Computed values

Within r2SCAN, LaAu2Zn6 intermetallic [P4/mmm, no. 123] is found to have a wavelength of the reflectance dip of 700 nm and a reflectance at the dip minimum of 60 %.

Within r2SCAN, TlBa2SbO6 [Fm-3m] is found to have a G of 66.1 GPa, a Young's modulus E of 170 GPa, a Poisson's ratio ν of 0.29, a ρ of 7.75 g/cc, a bulk modulus (K) of 134 GPa and an A^U of 0.01.

Sc6Pd5Pt intermetallic [Immm, no. 71] was studied in r2SCAN, where its Sc-3d N(E_F) per eV per Sc atom equals 0.62, its Pd-4d N(E_F) per eV per Pd atom equals 0.19 and its Pt-5d N(E_F) per eV per Pt atom equals 0.19.

gamma-MgH2 [Pbcn] was studied in r2SCAN, where its bulk-to-shear modulus ratio equals 1.40, its compressional wave velocity equals 8.22 km s⁻¹, its sound velocity v_T (shear mode) equals 4.97 km s⁻¹, its mean sound speed equals 5.50 km s⁻¹, its Debye temperature θ_D equals 763 K and its minimum lattice thermal conductivity equals 2.2 W/m-K.

Within HSE06, LiB6C [Amm2, no. 38] is found to have a computed bandgap of 2.1 eV.

potassium zinc plutonium oxide (K2ZnPu3O12) [P-1, no. 2] was studied in r2SCAN, where its d_NN(Pu–O) equals 1.85 angstrom, its d_NN(Zn–O) equals 2.03 angstrom and its d_NN(K–O) equals 2.81 angstrom.

Ca4LaAg5 intermetallic [P4/mmm, no. 123] was studied in r2SCAN, where its G equals 16.8 GPa, its Young's modulus E equals 44.5 GPa, its Poisson's ratio ν equals 0.32, its ρ equals 5.45 g/cc, its bulk modulus (K) equals 41.8 GPa and its A^U equals 0.29.

C4H7Cl3O [P21/c, no. 14] was studied in r²SCAN+rVV10, where its d_NN(C–H) equals 1.09 angstrom, its d_NN(C–O) equals 1.22 angstrom and its d_NN(C–Cl) equals 1.77 angstrom.

Within r2SCAN, lanthanum hafnium niobium nitride (LaHfNbN3) [P21/m, no. 11] is found to have an average atomic basin volume of lanthanum from Bader analysis of 17.7 Å3, an average atomic basin volume of hafnium from Bader analysis of 11.6 Å3, an average atomic basin volume of niobium from Bader analysis of 13.1 Å3 and an average atomic basin volume of nitrogen from Bader analysis of 12.4 Å3.

Within r2SCAN, NaLi2PdF8 [P2/m] is found to have a net magnetic moment μ of 0.1 Bohr magnetons per atom.

rubidium rhodium fluoride (RbRhF4) [C2/c, no. 15] was studied in r²SCAN shifted to the HSE06 gap, where its refractive index n (λ → ∞) equals 1.73, its ε_∞ equals 3.01, its real refractive index (589 nm) equals 1.80, its double refraction at long wavelengths equals 0.098, its optical birefringence at 589 nm equals 0.156 and its Abbe coefficient equals 13.

Within r2SCAN, Y6C3Te2 [C2/m, no. 12] is found to have a d_NN(Y–C) of 2.49 angstrom and a d_NN(Y–Te) of 3.11 angstrom.